Computed values

Q: What does WC give for Sc4SbTe3 (Pmm2) (remark: doubtful: it includes the strain energy of another functional's geometry)?
A: The E_f is -1.19 eV/atom.

Task: estimate the PBEsol result for LaHfAgN (Cmcm).
Answer: E_f -1.00 eV/atom

Task: estimate the PBEsol result for V5MnCo4 (P4/mmm).
Answer: E_f -0.13 eV/atom

Task: estimate the SevenNet-l3i5 (machine-learned potential) result for Ca2SrCuO4 (Cmmm).
Answer: E_f -1.98 eV/atom

Q: What does PBEsol give for Zn2Pb3S3Se2 (Imm2)?
A: The E_f is -0.44 eV/atom.

Q: What does LDA give for Ti3MoN4 (R-3m) (remark: doubtful: it includes the strain energy of another functional's geometry)?
A: The E_f is -2.03 eV/atom.

Q: What does LDA give for sodium sulphate (Na2SO4) (Cmcm) (remark: doubtful: it includes the strain energy of another functional's geometry)?
A: The E_f is -2.10 eV/atom.
In the lab, it shows a formation enthalpy of -330.9 kcal/mol (III, 298 K).

Task: estimate the MS1 result for Sr2PdI (P21/m) (remark: doubtful: it includes the strain energy of another functional's geometry).
Answer: E_f -0.99 eV/atom

Q: What does r2SCAN give for CsVCl6 (F-43m)?
A: The E_f is -1.51 eV/atom.

Task: estimate the PBEsol result for Y2HfCu6 (P6/mmm).
Answer: E_f -0.16 eV/atom

Q: What does MS0 give for Mo3VTe8 (Imm2) (remark: doubtful: it includes the strain energy of another functional's geometry)?
A: The E_f is -0.27 eV/atom.

Task: estimate the HSE06 result for Y3IrZn2 (P4/mmm) (remark: doubtful: it includes the strain energy of another functional's geometry).
Answer: E_f -0.61 eV/atom

Task: estimate the r2SCAN result for B2NP (P3m1) (remark: doubtful: it includes the strain energy of another functional's geometry).
Answer: E_f 0.04 eV/atom

Task: estimate the PET-OMat-S (machine-learned potential) result for W5RuNi2 (P-4m2).
Answer: E_f 0.11 eV/atom

Q: What does PBEsol give for Sr4Co5Pd3Sn2Ge6 (Fmm2)?
A: The E_f is -0.45 eV/atom.

Task: estimate the SevenNet-l3i5 (machine-learned potential) result for CaGeAs2O8 (C2/m).
Answer: E_f -1.66 eV/atom